{"formula": "reaction ZrCp2Cl2* → ZrCpCl2* + (Cp)* on Al-terminated D023-ZrAl3(110)", "xc": "harmonic transition-state theory on optB88-vdW//rev-vdW-DF2", "remark": "the same calculation in rev-vdW-DF2 missed its lab check on barriers; DFT didn't follow the whole path", "log10(k1/s⁻¹), forward step, T = 200 °C": 1.7, "log10(k1/s⁻¹), forward step, T = 300 °C": 3.8, "log10(k1/s⁻¹), forward step, T = 400 °C": 5.3, "log10 of the reverse reaction rate per site in s⁻¹ at unit coverages and 300 °C": -1.0, "common logarithm of the reaction probability per molecule striking the surface from the gas at 300 °C": -4.4}